According to r2SCAN, CuAl2-type iron digermanide has a formation enthalpy of 0.10 eV atom⁻¹.
According to r2SCAN, Os3Ge7 [Im-3m, cubic] has a cell volume per atom of 16.6 Å³/atom.